Calculated properties

Within transition-state theory on PBEsol with r²SCAN+rVV10's prefactor, an individual ruthenium atom adsorbed on the (111) surface of gold under an equibiaxial compressive strain of 1.5% (remark: not checked against measurements; only a scale, as the barrier is under 3 kT) is found to have a jump rate per path along the easiest diffusion direction at 100 °C of 1.6e+11 s⁻¹, a jump rate per path along the easiest diffusion direction at 250 °C of 3.5e+11 s⁻¹ and a jump rate per path along the easiest diffusion direction at 400 °C of 5.3e+11 s⁻¹. a single Bi adatom on Cu(100) was studied in transition-state theory on r²SCAN+rVV10 (remark: this method missed its lab check on barriers), where its jump rate per path along the easiest diffusion direction at 25 °C equals 800 s⁻¹, its jump rate per path along the easiest diffusion direction at 100 °C equals 60000 s⁻¹, its jump rate per path along the easiest diffusion direction at 250 °C equals 8.2e+06 s⁻¹ and its jump rate per path along the easiest diffusion direction at 400 °C equals 1.3e+08 s⁻¹.